Simulation summary

acetic acid adsorbed on amorphous SiO2 with 4.1 OH per nm², coverage 0.69 per nm², intact
functional: ωB97M-V//r2SCAN+rVV10
remark: the same calculation in r2SCAN+rVV10 missed its lab check; one small patch, and a learned potential made the glass; the surface is metastable, as it has a lower form
energy of adsorption, negative when adsorption is favorable: -1.06 eV

aqueous cleavage of the Sn-O bond of Sn(OH)3-OSn(OH)2CH3 (a cluster model of a tin-oxo resist) by HF with H3O⁺, 3 further explicit waters, etchant at 1 mol/L, its parts already together, a path on which the metal first binds the new group
functional: PBE0-D3(BJ)/SMD//B3LYP-D4
remark: this method missed its lab check; includes the metal's uptake of water; the metal may hold too few waters; forms with a further bridge, which can be much lower, were left out
relative Gibbs energy of the post-reaction complex (25 °C, separated reactants as zero): -69.7 kJ/mol